{"formula": "antipolar o-HfO2 (Pbca) with Ti substituted at 25% of the cation sites", "case": "fully relaxed Hf24Ti8O64 supercell, one special quasi-random structure", "xc": "DFT (r2SCAN)", "remark": "not checked against measurements", "minimum pseudocubic lattice parameter [Å]": 4.929, "pseudocubic lattice parameter bpc, with apc ≤ bpc ≤ cpc [Å]": 5.003, "longest pseudocubic lattice parameter [Å]": 5.167}
{"formula": "monoclinic ZrO2 (P21/c) with compensating vacancies on 1.56% of the O sites and 6.25 cat.% Al successively filling adjacent cation planes perpendicular to the b axis of the polar phase", "case": "supercell of Zr30Al2O63, σij = 0 for all components", "xc": "DFT (PBEsol)", "remark": "not checked against measurements", "minimum pseudocubic lattice parameter [Å]": 5.113, "pseudocubic lattice parameter bpc, with apc ≤ bpc ≤ cpc [Å]": 5.176, "longest pseudocubic lattice parameter [Å]": 5.303}
{"formula": "monoclinic (P21/c) Hf0.5Zr0.5O2", "case": "clamped to the polar phase's (001) plane at +2% biaxial strain, in its own lowest orientation, one quasi-random Hf16Zr16O64 cell", "xc": "DFT-LDA", "remark": "not checked against measurements", "minimum pseudocubic lattice parameter [Å]": 5.091, "pseudocubic lattice parameter bpc, with apc ≤ bpc ≤ cpc [Å]": 5.097, "longest pseudocubic lattice parameter [Å]": 5.302}
{"formula": "antipolar o-ZrO2 (Pbca) with 6.25% of cation sites occupied by Al and 6.25% by Ta", "case": "fully relaxed Zr28Al2Ta2O64 supercell, one special quasi-random structure", "xc": "DFT (PBEsol)", "remark": "not checked against measurements", "minimum pseudocubic lattice parameter [Å]": 4.987, "pseudocubic lattice parameter bpc, with apc ≤ bpc ≤ cpc [Å]": 5.045, "longest pseudocubic lattice parameter [Å]": 5.216}
{"formula": "tetragonal ZrO2:Al,Ta (P42/nmc, 6.25% Al and 6.25% Ta relative to all cations)", "case": "εxx = εyy = 0% referred to the polar phase's (001) plane, this phase's own lowest-energy orientation, one SQS realization, Zr28Al2Ta2O64", "xc": "r2SCAN+rVV10", "remark": "not checked against measurements; the tetragonal cell is distorted, and is tetragonal only on average", "minimum pseudocubic lattice parameter [Å]": 5.019, "pseudocubic lattice parameter bpc, with apc ≤ bpc ≤ cpc [Å]": 5.067, "longest pseudocubic lattice parameter [Å]": 5.273}
{"formula": "polar orthorhombic (Pca21) Hf0.5Zr0.5O2 with Ca on 3.12% of the cation sites and compensating vacancies on 1.56% of the O sites", "case": "clamped to the polar phase's (001) plane at +2% biaxial strain, in its own lowest orientation, one quasi-random Zr16Hf15CaO63 cell", "xc": "r2SCAN+rVV10", "remark": "not checked against measurements", "minimum pseudocubic lattice parameter [Å]": 4.989, "pseudocubic lattice parameter bpc, with apc ≤ bpc ≤ cpc [Å]": 5.146, "longest pseudocubic lattice parameter [Å]": 5.358}
{"formula": "monoclinic (P21/c) Hf0.5Zr0.5O2 with Ti on 6.25% of the cation sites", "case": "clamped to the polar phase's (001) plane at -2% biaxial strain, in its own lowest orientation, one quasi-random Hf15Zr15Ti2O64 cell", "xc": "DFT (r2SCAN)", "remark": "not checked against measurements", "minimum pseudocubic lattice parameter [Å]": 4.930, "pseudocubic lattice parameter bpc, with apc ≤ bpc ≤ cpc [Å]": 5.160, "longest pseudocubic lattice parameter [Å]": 5.357}
{"formula": "HfO2 with the monoclinic P21/c structure, Al acceptors on 6.25% of the cation sublattice, O-site vacancies (1.56%) providing charge compensation", "case": "εxx = εyy = 0% referred to the polar phase's (001) plane, this phase's own lowest-energy orientation, one SQS realization, Hf30Al2O63", "xc": "DFT (r2SCAN)", "remark": "not checked against measurements", "minimum pseudocubic lattice parameter [Å]": 5.010, "pseudocubic lattice parameter bpc, with apc ≤ bpc ≤ cpc [Å]": 5.244, "longest pseudocubic lattice parameter [Å]": 5.268}
{"formula": "tetragonal (P42/nmc) Hf0.5Zr0.5O2 with Gd on 3.12% of the cation sites and Ta on 3.12% of the cation sites", "case": "stress-free, one quasi-random Hf15Zr15GdTaO64 cell", "xc": "hybrid DFT (HSE06)", "remark": "not checked against measurements", "minimum pseudocubic lattice parameter [Å]": 5.074, "pseudocubic lattice parameter bpc, with apc ≤ bpc ≤ cpc [Å]": 5.077, "longest pseudocubic lattice parameter [Å]": 5.212}
{"formula": "HfO2 with the monoclinic P21/c structure, Y acceptors on 6.25% of the cation sublattice, O-site vacancies (1.56%) providing charge compensation", "case": "εxx = εyy = -2% referred to the polar phase's (001) plane, this phase's own lowest-energy orientation, one SQS realization, Hf30Y2O63", "xc": "DFT (PBEsol)", "remark": "not checked against measurements", "minimum pseudocubic lattice parameter [Å]": 4.932, "pseudocubic lattice parameter bpc, with apc ≤ bpc ≤ cpc [Å]": 5.136, "longest pseudocubic lattice parameter [Å]": 5.363}
{"formula": "antipolar o-Hf0.5Zr0.5O2 (Pbca) with Sn substituted at 37.5% of the cation sites", "case": "fully relaxed Sn12Hf10Zr10O64 supercell, one special quasi-random structure", "xc": "DFT (r2SCAN)", "remark": "not checked against measurements", "minimum pseudocubic lattice parameter [Å]": 5.018, "pseudocubic lattice parameter bpc, with apc ≤ bpc ≤ cpc [Å]": 5.076, "longest pseudocubic lattice parameter [Å]": 5.225}
{"formula": "monoclinic (P21/c) Hf0.5Zr0.5O2 with Y on 3.12% and Gd on 3.12% of cation sites and compensating vacancies on 1.56% of O sites", "case": "fully relaxed Hf15Zr15YGdO63 supercell, one special quasi-random structure", "xc": "DFT-LDA", "remark": "not checked against measurements", "minimum pseudocubic lattice parameter [Å]": 5.105, "pseudocubic lattice parameter bpc, with apc ≤ bpc ≤ cpc [Å]": 5.167, "longest pseudocubic lattice parameter [Å]": 5.258}
{"formula": "antipolar Pbca phase of ZrO2 with 6.25% of the cations replaced by Gd, another 3.12% by Ti and 1.56% of the O atoms removed for charge compensation", "case": "fully relaxed Zr29Gd2TiO63 supercell, one special quasi-random structure", "xc": "r2SCAN+rVV10", "remark": "not checked against measurements", "minimum pseudocubic lattice parameter [Å]": 5.063, "pseudocubic lattice parameter bpc, with apc ≤ bpc ≤ cpc [Å]": 5.089, "longest pseudocubic lattice parameter [Å]": 5.272}
{"formula": "antipolar o-HfO2 (Pbca) with 12.5% of cation sites occupied by Y and 12.5% by Nb", "case": "fully relaxed Hf24Y4Nb4O64 supercell, one special quasi-random structure", "xc": "r2SCAN+rVV10", "remark": "not checked against measurements", "minimum pseudocubic lattice parameter [Å]": 5.013, "pseudocubic lattice parameter bpc, with apc ≤ bpc ≤ cpc [Å]": 5.073, "longest pseudocubic lattice parameter [Å]": 5.233}
{"formula": "monoclinic (P21/c) ZrO2 with La on 6.25% of the cation sites, Si on 3.12% of the cation sites and compensating vacancies on 1.56% of the O sites", "case": "stress-free, one quasi-random Zr29La2SiO63 cell", "xc": "DFT (r2SCAN)", "remark": "not checked against measurements; the monoclinic phase is strongly distorted", "minimum pseudocubic lattice parameter [Å]": 5.207, "pseudocubic lattice parameter bpc, with apc ≤ bpc ≤ cpc [Å]": 5.219, "longest pseudocubic lattice parameter [Å]": 5.392}
{"formula": "tetragonal (P42/nmc) Hf0.5Zr0.5O2 with Al on 3.12% of the cation sites, Ga on 3.12% of the cation sites and compensating vacancies on 1.56% of the O sites", "case": "stress-free, one quasi-random Hf15Zr15AlGaO63 cell", "xc": "r2SCAN+rVV10", "remark": "not checked against measurements", "minimum pseudocubic lattice parameter [Å]": 5.054, "pseudocubic lattice parameter bpc, with apc ≤ bpc ≤ cpc [Å]": 5.057, "longest pseudocubic lattice parameter [Å]": 5.184}